Simulation summary

rev-vdW-DF2 run on La on Mo's site in free-standing monolayer 2H-MoSe2 (remark: a lower bound, as the guest's own compounds aren't counted; not checked against measurements) finished: formation energy when neutral (Mo-rich, with La from double-hcp La) = 1.48 eV, formation energy when neutral (Se-rich, with La from double-hcp La) = -0.37 eV